Calculated properties

rev-vdW-DF2 gives CNH$_{2}$(a) → CNH(a) + H(a) on the Mo(321) facet (remark: this method missed its lab check) an activation barrier relative to the adsorbed reactant of 0.97 eV.

harmonic transition-state theory on optB88-vdW//rev-vdW-DF2 predicts that Zn(acac)* → Zn* + acac* on the Ir(111) surface (acac: acetylacetonate) (remark: the same calculation in rev-vdW-DF2 missed its lab check on barriers) has a log10 k$_{f}$(200 °C) in s⁻¹ of 7.2, a log10 k$_{f}$(300 °C) in s⁻¹ of 8.3, a log10 k$_{f}$(400 °C) in s⁻¹ of 9.1 and a log10 of the backward rate constant in site⁻¹ s⁻¹ at 300 °C and unit coverages of 10.5.

r²SCAN+rVV10//rev-vdW-DF2 predicts that the reaction RuO4* → RuO3* + O* on Ru(10-11) (remark: the same calculation in rev-vdW-DF2 missed its lab check; it probably has a faster way to split) has an activation barrier relative to the adsorbed reactant of 0.16 eV and an E$_{TS}$ relative to the gas-phase reactant of -6.86 eV.

HSE06-D3(BJ)//r²SCAN+rVV10 predicts that a full inhibitor layer of chlorotrimethylsilane (bound by SiMe3Cl + H* → SiC3H9* + HCl) on non-crystalline Al$_{2}$O$_{3}$ with 7.2 surface OH groups per square nanometer (1.11 nm² supercell, coverage of 2.7 molecules/nm²) (remark: r2SCAN+rVV10 missed its lab check on layers' densities and losses; one patch of a glass that a learned potential made; the slab has a lower form) has an average reaction energy per molecule of -0.43 eV and a reaction energy for re-adsorption of the most weakly bound molecule of -0.38 eV.